DFT results

| formula | system | theory | remark | result |
|---|---|---|---|---|
| Sc substituting for one Ni atom at a depth of 0.1 Å in Ni/Si-terminated NiSi(010) | axes b < a < c, Sc relaxes off the site | rev-vdW-DF2 | this method missed its lab check on pure metals; metastable, as a structure with a displaced host atom lies lower | Sc-on-Ni substitutional formation energy E_form with chemical potentials from the elemental solids (Ni ferromagnetic) -0.74 eV; ΔE_seg (this site minus the equivalent site at 5.0 Å depth) -2.64 eV |
| one Sb atom filling a single Ti vacancy 0.4 Å beneath the Si/Ti-terminated (210) facet of TiSi | axes b < c < a, Sb relaxes off the site | r2SCAN+rVV10 on rescaled rev-vdW-DF2 geometries | the same calculation in rev-vdW-DF2 missed its lab check on pure metals | formation energy of substitutional Sb at the Ti site relative to SbH₃(g) − 3/2 H₂(g) and Ti(s) 0.80 eV; ΔE_seg (this site minus the equivalent site at 5.1 Å depth) -3.23 eV |